DFT results

Calculations on amorphous Ni50Ti50 with r2SCAN meta-GGA (remark: a learned potential made the glass) yield a harmonic specific heat at 100 K of 0.267 J g⁻¹ K⁻¹, a harmonic specific heat at 150 K of 0.354 J g⁻¹ K⁻¹, a harmonic specific heat at 200 K of 0.397 J g⁻¹ K⁻¹, a harmonic specific heat at 250 K of 0.421 J g⁻¹ K⁻¹, a harmonic specific heat at 300 K of 0.434 J g⁻¹ K⁻¹ and a harmonic specific heat at 400 K of 0.448 J g⁻¹ K⁻¹.
With r2SCAN meta-GGA, we obtain for amorphous W69Y31 (remark: a learned potential made the glass) a KG electrical resistivity at 300 K of 170 μΩ cm.
Calculations on non-crystalline TiO2-ZrO2-Al2O3 (molar ratio 58.6:36.6:4.7) with r2SCAN+rVV10 (remark: a learned potential made the glass) yield an amorphous limit of thermal conductivity (Cahill–Pohl) at 300 K of 1.2 W m⁻¹ K⁻¹, a Cahill minimum lattice thermal conductivity κ_min at high temperature of 1.4 W m⁻¹ K⁻¹, a longitudinal acoustic (LA) sound velocity vLA of 6.38 km s⁻¹ and a shear-wave velocity VS of 3.35 km s⁻¹.
With r2SCAN+rVV10, we obtain for amorphous Hf65Mg27Sr8 oxynitride with 6% N (remark: a learned potential made the glass) a harmonic specific heat at 500 K of 0.375 J g⁻¹ K⁻¹ and a harmonic specific heat at 600 K of 0.387 J g⁻¹ K⁻¹.
With HSE06 hybrid DFT, we obtain for non-crystalline Si0.78Sc0.22O1.65N0.16 (remark: a learned potential made the glass) a theoretical energy gap including band tails of 4.595 eV.
Calculations on non-crystalline B0.1C0.75H0.15 (2.943 g/cm3) with r2SCAN+rVV10 (remark: a learned potential made the glass; the glass is under strong stress; this method failed its lab check; its conductivities tend to be low) yield a κAF(600 K) of 3.28 W m⁻¹ K⁻¹.
Calculations on non-crystalline Se40Te35Ge15P10 with r2SCAN+rVV10 (remark: a learned potential made the glass) yield a density of 4.64 g/cm³.
Calculations on non-crystalline Ge44Se44Te12 with r2SCAN+rVV10 (remark: a learned potential made the glass) yield a harmonic specific heat at 500 K of 0.299 J g⁻¹ K⁻¹ and a harmonic specific heat at 600 K of 0.300 J g⁻¹ K⁻¹.